Simulation summary

Task: estimate the scalar-relativistic r²SCAN result for an isolated pair of neutral Co and Zr atoms (lowest electronic state found).
Answer: energy of the next electron configuration found above the lowest at 0.45 Å separation 0.70 eV, energy of the next electron configuration found above the lowest at 0.5 Å separation 0.78 eV, energy of the next electron configuration found above the lowest at 0.6 Å separation 0.20 eV, energy of the next electron configuration found above the lowest at 0.7 Å separation 0.35 eV, energy of the next electron configuration found above the lowest at 0.8 Å separation 0.34 eV and energy of the next electron configuration found above the lowest at 0.9 Å separation 0.37 eV